First-principles data

Sc4SiTe3 [P63/mmc] by r²SCAN → D_calc 5.02 g/cm³, decomposition energy (negative if stable) 13 meV/atom, cohesion energy 4.68 eV per atom, D(E_F) 0.44 per eV per atom
lanthanum rhenium oxide (La2ReO5) [I4/m, no. 87] by HSE06 → magnetic moment 0.00 μ_B/atom
MnCo [P4/nmm] by r²SCAN → D_calc 7.68 g/cm³, decomposition energy (negative if stable) 63 meV/atom, cohesion energy 4.09 eV per atom, D(E_F) 0.49 per eV per atom
Fe-Al compound Fe8Al [I4/mmm, no. 139], (2 1 1)-oriented surface by r²SCAN → vacuum work function 4.16 eV
Nb5C4N [I4/m] by r²SCAN → magnetic moment 0.00 μ_B/atom
Y7NbPd40Sn8 [I4/mmm] by r²SCAN → formation energy from the elements -0.68 eV per atom
Zr-Ti-Al compound Zr3Ti2Al3 [P63/mcm, no. 193], (21-31)-oriented surface by r²SCAN → vacuum work function 3.98 eV
La-Mg-Ga compound LaMg6Ga2 [P4/mmm, no. 123] by r²SCAN → G 34 GPa, elastic modulus (E) 84 GPa